Computed values

HSE predicts that Y₃ONSe₂ in C2/m has a computed smallest valence-to-conduction band separation at the same k-point of 3.04 eV and a computed band gap including spin-orbit coupling of 3.01 eV.

HSE predicts that Li₂BaGeSe₂S₂ in C2 has a computed smallest valence-to-conduction band separation at the same k-point of 2.66 eV and a computed band gap including spin-orbit coupling of 2.65 eV.

HSE predicts that RaGa₂Te₄ in I422 has a computed smallest valence-to-conduction band separation at the same k-point of 1.64 eV, a computed band gap including spin-orbit coupling of 1.01 eV and a computed direct band gap with SOC of 1.61 eV.

HSE gives Ag₂ScAlO₄ in P3̄m1 a computed smallest valence-to-conduction band separation at the same k-point of 3.91 eV and a computed band gap including spin-orbit coupling of 2.95 eV.

HSE gives TlLaI in R3̄m a computed smallest valence-to-conduction band separation at the same k-point of 1.27 eV, a computed band gap including spin-orbit coupling of 0.40 eV and a computed direct band gap with SOC of 0.85 eV.

HSE gives Na₂PbNiF₆ in C2/m a computed smallest valence-to-conduction band separation at the same k-point of 5.52 eV and a computed band gap including spin-orbit coupling of 5.21 eV.

HSE gives WICl₃ in C2/m a computed smallest valence-to-conduction band separation at the same k-point of 1.20 eV.

HSE gives brannerite-type MgV₂O₆ a computed smallest valence-to-conduction band separation at the same k-point of 4.17 eV and a computed band gap including spin-orbit coupling of 4.16 eV.

r²SCAN+rVV10 predicts that Rb2CuVTe4 in Fddd has a computed smallest valence-to-conduction band separation at the same k-point of 0.95 eV and a computed band gap including spin-orbit coupling of 0.75 eV.

HSE gives AgFeSi₂O₆ in C2/c a computed smallest valence-to-conduction band separation at the same k-point of 3.33 eV.

HSE gives Na₂PbUS₄ in P2/m a computed smallest valence-to-conduction band separation at the same k-point of 2.40 eV.

HSE gives SrGeWO₆ in P312 a computed smallest valence-to-conduction band separation at the same k-point of 4.15 eV, a computed band gap including spin-orbit coupling of 4.02 eV and a computed direct band gap with SOC of 4.10 eV.

r²SCAN+rVV10 predicts that Tl₃Tb₂YS₆ in C2/m (remark: 4f levels left out) has a computed smallest valence-to-conduction band separation at the same k-point of 2.24 eV, a computed band gap including spin-orbit coupling of 1.65 eV and a computed direct band gap with SOC of 2.02 eV.

HSE gives NaW₂O₅(AsO₄) in P2₁2₁2₁ a computed smallest valence-to-conduction band separation at the same k-point of 3.24 eV, a computed band gap including spin-orbit coupling of 3.23 eV and a computed direct band gap with SOC of 3.23 eV.

HSE predicts that K2HgSe2 in C2/m has a computed smallest valence-to-conduction band separation at the same k-point of 2.75 eV, a computed band gap including spin-orbit coupling of 2.53 eV and a computed direct band gap with SOC of 2.66 eV.

HSE gives La₆Al₂SiS₁₄ in P3 a computed smallest valence-to-conduction band separation at the same k-point of 3.09 eV and a computed band gap including spin-orbit coupling of 2.91 eV.

HSE predicts that CaZnCo₂F₈ in Cmmm has a computed smallest valence-to-conduction band separation at the same k-point of 5.16 eV.

HSE gives Na2VCl4 in Cmmm a computed smallest valence-to-conduction band separation at the same k-point of 4.50 eV.

HSE predicts that RbNiUS₃ in Cmcm has a computed smallest valence-to-conduction band separation at the same k-point of 1.82 eV.

GW (G0W0@r²SCAN) gives 2H-SnS₂ a computed smallest valence-to-conduction band separation at the same k-point of 2.99 eV, a renormalisation factor Z at the valence-band maximum of 0.75, a Z(CBM) of 0.79, a computed band gap including spin-orbit coupling of 2.59 eV and a computed direct band gap with SOC of 2.99 eV. In the lab, it shows a smallest direct gap of 2.88 eV (CdI2 type, single crystal, forbidden direct transitions, optical absorption) and a band gap of 2.21 eV (CdI2 type, single crystal, 300 K, indirect, allowed transitions, optical absorption).

HSE predicts that BiSe₂ in C2/m has a computed smallest valence-to-conduction band separation at the same k-point of 1.09 eV, a computed band gap including spin-orbit coupling of 0.62 eV and a computed direct band gap with SOC of 0.68 eV.

r²SCAN+rVV10 predicts that CsMoO₂Cl₃ in Imma has a computed smallest valence-to-conduction band separation at the same k-point of 1.92 eV.

HSE predicts that Na₅NpTe₄ in Immm has a computed smallest valence-to-conduction band separation at the same k-point of 2.54 eV.

HSE predicts that SrCu2SeS in Cmcm has a computed smallest valence-to-conduction band separation at the same k-point of 0.24 eV, a computed band gap including spin-orbit coupling of 0.21 eV and a computed direct band gap with SOC of 0.21 eV.

HSE predicts that C₃H₉BF₃P in P2₁/m has a computed smallest valence-to-conduction band separation at the same k-point of 8.22 eV and a computed band gap including spin-orbit coupling of 7.75 eV.

HSE gives BaSn2I6 in R-3m a computed smallest valence-to-conduction band separation at the same k-point of 2.56 eV, a computed band gap including spin-orbit coupling of 2.21 eV and a computed direct band gap with SOC of 2.35 eV.

HSE gives Y₂Ag₅F₁₂ in C2/m a computed smallest valence-to-conduction band separation at the same k-point of 1.97 eV.

HSE gives ordered RaTe₀.₅S₀.₅ in R3̄m a computed smallest valence-to-conduction band separation at the same k-point of 2.82 eV, a computed band gap including spin-orbit coupling of 2.32 eV and a computed direct band gap with SOC of 2.58 eV.

HSE predicts that CaMg3O4 in Cmmm has a computed smallest valence-to-conduction band separation at the same k-point of 5.81 eV and a computed band gap including spin-orbit coupling of 5.80 eV.

HSE predicts that Na₂CrF₄ in P2₁/c has a computed smallest valence-to-conduction band separation at the same k-point of 3.87 eV.

HSE predicts that NaTa(AsO₄)₂ in C2/m has a computed smallest valence-to-conduction band separation at the same k-point of 3.99 eV, a computed band gap including spin-orbit coupling of 3.97 eV and a computed direct band gap with SOC of 3.97 eV.

HSE predicts that Ra₂LaTaO₆ in C2/m has a computed smallest valence-to-conduction band separation at the same k-point of 5.04 eV, a computed band gap including spin-orbit coupling of 4.98 eV and a computed direct band gap with SOC of 5.04 eV.